DFT results

With r²SCAN+U, we obtain for SrFe2O4 [I422] an E_form of -1.95 eV per atom.
With r²SCAN+rVV10, we obtain for CuZn6AlSe8 [F-43m] a shear modulus of 29 GPa and a Young's modulus E of 75 GPa.
With r²SCAN, we obtain for ScCoSi [P-62m] (remark: the magnetic order is undecided) a total magnetic moment per atom of 0.00 μB per atom.
With r²SCAN+rVV10, we obtain for CsTh2As3 [P6_3/mmc] a total magnetic moment per atom of 0.00 μB per atom.